- D022 VPt3 [I4/mmm], Au substituting for Pt (site 1 of 2), 1 in 24: r2SCAN average DOS within approximately ±0.4 eV of the Fermi level 0.808 states/eV per atom, DOS spin polarization near EF 37.72 %, net μ_spin per cell 8.691 Bohr magnetons, maximum local spin moment 1.429 Bohr magnetons